First-principles data

r2SCAN gives an O atom (bonded to 1 In, 1 Ga and 2 Zn; 2.49 Å from the defect) at an O vacancy holding one H (charge -1; as H on metal; the missing O was bonded to 2 In and 2 Zn; nearest metals Zn at 1.6 Å, Zn at 2.2 Å, In at 2.3 Å, In at 2.6 Å and Zn at 3.1 Å) in amorphous InGaZnO4 (remark: not checked against measurements; a learned potential made the glass; it may ionize in a larger cell; metals trap two of the electrons, and in HSE06 such forms are almost never as stable as charge +1; includes a lasting rearrangement of the glass; without the cell's charged background, about 0.2 eV higher per unit of positive charge; with the core hole its sign may differ) a ΔEB(O 1s, initial state) with respect to the pristine-film O average of 0.42 eV and a ΔEB(O 1s, initial state) with respect to the same site in the defect-free cell of 0.15 eV.
r2SCAN gives an O atom (neighbours Zn at 1.84 Å (which has 4 O), In at 2.10 Å (5 O), In at 2.13 Å (5 O); 3.04 Å from the defect) at an O vacancy holding one H (charge +1; as H on metal; the missing O was bonded to 2 In and 2 Zn; nearest metals Zn at 1.9 Å, In at 2.1 Å, In at 2.9 Å, Zn at 3.1 Å and Ga at 3.1 Å) in amorphous mixed oxide of indium, gallium and zinc in the atomic proportions 3:1:2 (remark: not checked against measurements; a learned potential made the glass; without the cell's charged background, about 0.2 eV higher per unit of positive charge; with the core hole its sign may differ) a ΔEB(O 1s, initial state) with respect to the pristine-film O average of -0.57 eV and a ΔEB(O 1s, initial state) with respect to the same site in the defect-free cell of -0.45 eV.
r2SCAN gives an O atom (bonded to 1 In and 3 Ga; to 1 In and 2 Ga without the defect; 3.75 Å from the defect) at an O vacancy (charge +2; the missing O was bonded to 2 In and 2 Ga; nearest metals In at 2.1 Å, Ga at 2.4 Å, Ga at 2.5 Å, In at 2.5 Å and Ga at 3.6 Å) in amorphous In-Ga oxide (In:Ga = 1:2) (remark: not checked against measurements; a learned potential made the glass; without the cell's charged background, about 0.2 eV higher per unit of positive charge; with the core hole its sign may differ) a ΔEB(O 1s, initial state) with respect to the pristine-film O average of -0.38 eV and a ΔEB(O 1s, initial state) with respect to the same site in the defect-free cell of 0.01 eV.
r2SCAN predicts that an O atom (bonded to 1 Ga and 2 Zn; 3.12 Å from the defect) at an O vacancy holding two H (charge 0; as two H on metals; the missing O was bonded to 2 Ga and 1 Zn; nearest metals Ga at 1.8 Å, Zn at 1.9 Å, Ga at 2.2 Å, Zn at 3.2 Å and Ga at 3.2 Å) in amorphous oxide of Ga and Zn in the atomic ratio 1:1 (remark: not checked against measurements; a learned potential made the glass; with the core hole its sign may differ) has a ΔEB(O 1s, initial state) with respect to the pristine-film O average of -0.51 eV and a ΔEB(O 1s, initial state) with respect to the same site in the defect-free cell of -0.23 eV.
r2SCAN gives an O atom (bonded to 4 In; 3.16 Å from the defect) at an O vacancy holding one H (charge +1; as H on metal; the missing O was bonded to 4 In; nearest metals In at 2.2 Å, In at 2.2 Å, In at 2.4 Å, In at 2.6 Å and In at 3.6 Å) in amorphous In2O3 (remark: not checked against measurements; a learned potential made the glass; includes a lasting rearrangement of the glass; without the cell's charged background, about 0.2 eV higher per unit of positive charge; with the core hole its sign may differ) a ΔEB(O 1s, initial state) with respect to the pristine-film O average of 0.30 eV and a ΔEB(O 1s, initial state) with respect to the same site in the defect-free cell of 0.00 eV.
r2SCAN predicts that an O atom (bonded to 1 In and 3 Zn; 2.95 Å from the defect) at interstitial H (charge -1; as a hydroxyl; nearest metals Zn at 2.3 Å, Zn at 2.4 Å, Ga at 2.5 Å, In at 2.7 Å and In at 3.0 Å) in amorphous mixed oxide of indium, gallium and zinc in the atomic proportions 1:2:1 (remark: not checked against measurements; a learned potential made the glass; metals trap two of the electrons, and in HSE06 such forms are almost never as stable as charge +1; without the cell's charged background, about 0.2 eV higher per unit of positive charge; with the core hole its sign may differ) has a ΔEB(O 1s, initial state) with respect to the pristine-film O average of -0.07 eV and a ΔEB(O 1s, initial state) with respect to the same site in the defect-free cell of -0.15 eV.
r2SCAN gives an O atom (bonded to 2 In and 2 Zn; 2.73 Å from the defect) at an O vacancy holding two H (charge +2; as one H on metal and a hydroxyl; the missing O was bonded to 1 In, 1 Ga and 2 Zn; nearest metals In at 2.0 Å, Zn at 2.2 Å, Zn at 2.4 Å, Ga at 2.6 Å and Zn at 3.5 Å) in amorphous mixed oxide of indium, gallium and zinc in the atomic proportions 1:1:2 (remark: not checked against measurements; a learned potential made the glass; includes a lasting rearrangement of the glass; without the cell's charged background, about 0.2 eV higher per unit of positive charge; with the core hole its sign may differ) a ΔEB(O 1s, initial state) with respect to the pristine-film O average of 0.25 eV and a ΔEB(O 1s, initial state) with respect to the same site in the defect-free cell of 0.01 eV.
r2SCAN predicts that an O atom (bonded to 1 In, 1 Ga and 1 Zn; to 2 In and 1 Ga without the defect; 4.00 Å from the defect) at an O vacancy holding one H (charge -1; as H on metal; the missing O was bonded to 2 In, 1 Ga and 1 Zn; nearest metals Zn at 1.8 Å, In at 1.8 Å, Zn at 2.5 Å, In at 2.7 Å and In at 3.5 Å) in amorphous mixed oxide of indium, gallium and zinc in the atomic proportions 4:1:1 (remark: not checked against measurements; a learned potential made the glass; it may ionize in a larger cell; metals trap two of the electrons, and in HSE06 such forms are almost never as stable as charge +1; without the cell's charged background, about 0.2 eV higher per unit of positive charge; with the core hole its sign may differ) has a ΔEB(O 1s, initial state) with respect to the pristine-film O average of 0.07 eV and a ΔEB(O 1s, initial state) with respect to the same site in the defect-free cell of -0.11 eV.
r2SCAN gives an O atom (bonded to 3 In; 1.68 Å from the defect) at interstitial H (charge +1; as a hydroxyl; nearest metals Ga at 2.3 Å, In at 2.6 Å, In at 2.8 Å, In at 3.0 Å and In at 3.0 Å) in amorphous oxide of In and Ga in the atomic ratio 3:1 (remark: not checked against measurements; a learned potential made the glass; without the cell's charged background, about 0.2 eV higher per unit of positive charge; with the core hole its sign may differ) a ΔEB(O 1s, initial state) with respect to the pristine-film O average of -0.18 eV and a ΔEB(O 1s, initial state) with respect to the same site in the defect-free cell of 0.18 eV.
r2SCAN gives an O atom (bonded to 1 In and 3 Zn; 3.46 Å from the defect) at an O vacancy (charge +2; the missing O was bonded to 3 In and 1 Zn; nearest metals Zn at 2.1 Å, In at 2.4 Å, In at 2.6 Å, In at 2.7 Å and Zn at 2.8 Å) in amorphous oxide of In and Zn in the atomic ratio 1:1 (remark: not checked against measurements; a learned potential made the glass; without the cell's charged background, about 0.2 eV higher per unit of positive charge; with the core hole its sign may differ) a ΔEB(O 1s, initial state) with respect to the pristine-film O average of -0.23 eV and a ΔEB(O 1s, initial state) with respect to the same site in the defect-free cell of 0.01 eV.
r2SCAN gives an O atom (bonded to 2 In and 2 Zn; 2.84 Å from the defect) at an O vacancy holding one H (charge +1; as H on metal; the missing O was bonded to 1 In and 2 Zn; nearest metals Zn at 1.9 Å, In at 2.1 Å, Zn at 2.4 Å, Zn at 3.0 Å and Zn at 3.0 Å) in amorphous mixed oxide of indium, gallium and zinc in the atomic proportions 1:3:6 (remark: not checked against measurements; a learned potential made the glass; without the cell's charged background, about 0.2 eV higher per unit of positive charge; with the core hole its sign may differ) a ΔEB(O 1s, initial state) with respect to the pristine-film O average of 0.04 eV and a ΔEB(O 1s, initial state) with respect to the same site in the defect-free cell of 0.16 eV.
r2SCAN gives an O atom (bonded to 1 In and 2 Ga; 2.94 Å from the defect) at an O vacancy holding two H (charge 0; as two H on metals; the missing O was bonded to 1 In and 2 Ga; nearest metals Ga at 1.8 Å, In at 2.1 Å, Ga at 2.9 Å, Ga at 3.0 Å and Ga at 3.3 Å) in amorphous oxide of In and Ga in the atomic ratio 1:1 (remark: not checked against measurements; a learned potential made the glass; includes a lasting rearrangement of the glass; with the core hole its sign may differ) a ΔEB(O 1s, initial state) with respect to the pristine-film O average of -0.12 eV and a ΔEB(O 1s, initial state) with respect to the same site in the defect-free cell of -0.29 eV.
r2SCAN gives an O atom (bonded to 3 Ga; 2.84 Å from the defect) at an O vacancy holding one H (charge +1; as H on metal; the missing O was bonded to 1 Ga and 3 Zn; nearest metals Ga at 1.7 Å, Zn at 2.1 Å, Zn at 2.1 Å, Zn at 2.3 Å and Ga at 3.0 Å) in amorphous mixed oxide of indium, gallium and zinc in the atomic proportions 1:3:2 (remark: not checked against measurements; a learned potential made the glass; without the cell's charged background, about 0.2 eV higher per unit of positive charge; with the core hole its sign may differ) a ΔEB(O 1s, initial state) with respect to the pristine-film O average of 0.62 eV and a ΔEB(O 1s, initial state) with respect to the same site in the defect-free cell of 0.08 eV.
r2SCAN gives an O atom (bonded to 3 In; to 4 In without the defect; 2.91 Å from the defect) at an O vacancy (charge +2; the missing O was bonded to 2 In and 1 Ga; nearest metals In at 2.3 Å, Ga at 2.4 Å, In at 2.4 Å, In at 2.7 Å and Ga at 3.5 Å) in amorphous In-Ga-Zn oxide (In:Ga:Zn = 2:1:1) (remark: not checked against measurements; a learned potential made the glass; includes a lasting rearrangement of the glass; without the cell's charged background, about 0.2 eV higher per unit of positive charge; with the core hole its sign may differ) a ΔEB(O 1s, initial state) with respect to the pristine-film O average of 0.17 eV and a ΔEB(O 1s, initial state) with respect to the same site in the defect-free cell of -0.25 eV.
r2SCAN predicts that an O atom (bonded to 4 In; 3.53 Å from the defect) at an O vacancy (charge 0; the missing O was bonded to 2 In and 2 Zn; nearest metals Zn at 1.7 Å, Zn at 1.8 Å, In at 2.4 Å, In at 2.7 Å and Zn at 2.7 Å) in amorphous In-Ga-Zn oxide (In:Ga:Zn = 5:1:3) (remark: not checked against measurements; a learned potential made the glass; with the core hole its sign may differ) has a ΔEB(O 1s, initial state) with respect to the pristine-film O average of -0.01 eV and a ΔEB(O 1s, initial state) with respect to the same site in the defect-free cell of 0.02 eV.
r2SCAN predicts that an O atom (bonded to 1 Ga and 2 Zn; to 1 Ga and 3 Zn without the defect; 2.69 Å from the defect) at an O vacancy holding one H (charge +1; as H on metal; the missing O was bonded to 1 In, 1 Ga and 2 Zn; nearest metals Ga at 1.9 Å, Zn at 2.0 Å, In at 2.5 Å, Zn at 2.6 Å and Zn at 3.3 Å) in amorphous In-Ga-Zn oxide (In:Ga:Zn = 1:1:4) (remark: not checked against measurements; a learned potential made the glass; without the cell's charged background, about 0.2 eV higher per unit of positive charge; with the core hole its sign may differ) has a ΔEB(O 1s, initial state) with respect to the pristine-film O average of -0.01 eV and a ΔEB(O 1s, initial state) with respect to the same site in the defect-free cell of 0.25 eV.
r2SCAN predicts that an O atom (bonded to 3 In; 3.77 Å from the defect) at interstitial H (charge -1; as a hydroxyl; nearest metals In at 2.4 Å, In at 2.5 Å, In at 2.5 Å, In at 2.6 Å and In at 3.1 Å) in amorphous In-Ga-Zn oxide (In:Ga:Zn = 10:1:1) (remark: not checked against measurements; a learned potential made the glass; it may ionize in a larger cell; metals trap two of the electrons, and in HSE06 such forms are almost never as stable as charge +1; includes a lasting rearrangement of the glass; without the cell's charged background, about 0.2 eV higher per unit of positive charge; with the core hole its sign may differ) has a ΔEB(O 1s, initial state) with respect to the pristine-film O average of -0.09 eV and a ΔEB(O 1s, initial state) with respect to the same site in the defect-free cell of 0.31 eV.
r2SCAN gives an O atom (bonded to 2 In, 1 Ga and 1 Zn; 3.09 Å from the defect) at an O vacancy (charge +2; the missing O was bonded to 2 In and 2 Zn; nearest metals Zn at 2.2 Å, Zn at 2.7 Å, In at 2.9 Å, Ga at 3.1 Å and Ga at 3.1 Å) in amorphous mixed oxide of indium, gallium and zinc in the atomic proportions 3:1:1 (remark: not checked against measurements; a learned potential made the glass; without the cell's charged background, about 0.2 eV higher per unit of positive charge; with the core hole its sign may differ) a ΔEB(O 1s, initial state) with respect to the pristine-film O average of 0.66 eV and a ΔEB(O 1s, initial state) with respect to the same site in the defect-free cell of -0.01 eV.